{"compound": "Ru2Pt3", "space_group": "R-3m, rhombohedral", "system": "under biaxial strain of +2.4% in the (0001) plane", "method": "BEEF-vdW", "volume [Å³ per atom]": 15.6}
{"compound": "YAl2", "space_group": "P6/mmm, hexagonal", "method": "TM", "volume [Å³ per atom]": 20.5}